Computed values

Formula & Space group & Case & Method & Result \\
\hline
Ca₂Sb₂O₆(O₂) & P1̄, no. 2 & - & r2SCAN meta-GGA & volume 14.2 Å³ per atom \\
RbSrH₂F & P4/mmm, no. 123 & - & r2SCAN meta-GGA & field gradient Vzz (Rb) -0.58 ×10²¹ V/m²; field gradient's asymmetry (Rb) 0.00; quadrupole coupling size (Rb) 1.87 MHz; highest NQR line (Rb) 0.934 MHz; field gradient Vzz (Sr) -3.67 ×10²¹ V/m²; field gradient's asymmetry (Sr) 0.00 \\
HfZrTiAl & I4̄m2, no. 119 & - & r2SCAN meta-GGA & resistivity times mean free path along worst axis 32.3 ×10⁻¹⁶ Ω m² \\
Au₂GeTe₂ & P2₁/c, no. 14 & - & HSE06 hybrid DFT & calculated least direct gap 0.78 eV; calculated band gap with spin-orbit coupling 0.66 eV; calculated least direct gap with spin-orbit coupling 0.72 eV \\
Rb₆O₂BrCl & Cmmm, no. 65 & - & r2SCAN+rVV10 & electrons per atom (filled shells, Cl 3p) 5.7; band centre from the valence band top (filled shells, Cl 3p) -4.53 eV \\
Sr₄NiSn₈ & Pmm2, no. 25 & - & r2SCAN meta-GGA & field gradient Vzz (Ni) -3.03 ×10²¹ V/m²; field gradient's asymmetry (Ni) 0.18; quadrupole coupling size (Ni) 11.9 MHz; highest NQR line (Ni) 5.98 MHz \\
MnSb4Se7 & Cm & 121Sb Mössbauer spectrum & r2SCAN+rVV10 & mean isomer shift against InSb -6.44 mm/s \\
SrCu3Sn4O12 & Im-3 & - & r2SCAN meta-GGA & shear modulus 98.0 GPa; Young's modulus 252 GPa; Poisson ratio 0.29; density 6.89 g/cm³; hydrostatic bulk modulus 199 GPa; universal anisotropy index 0.10 \\